MgBePb2As4 (I-4)
functional: HSE12s
volume: 26 Å^3/atom

Na2CaSnSTe3 (No. 8)
functional: HSE06 hybrid DFT
volume: 38 Å^3/atom